crystal; case; method; remark; net Mo deposition per ALD cycle at 300 °C [atoms/nm²]; net Si deposition per ALD cycle at 300 °C [atoms/nm²]
thermal ALD, film: MoSi₂, starting surface: tetragonal MoSi₂(112), Si-terminated, pulse sequence: MoI₄, SiH₃Cl; doses: 10 Pa for 2 s then 100 Pa for 10 s, with 5 s purges; a mean-field microkinetic model on optB88-vdW//rev-vdW-DF2 (worse than guessing on published processes); "this model missed its lab check; growth from the precursor alone may be false; some by-products' volatility is assumed; self-limited growth, off the film's composition"; 0.59; 0.23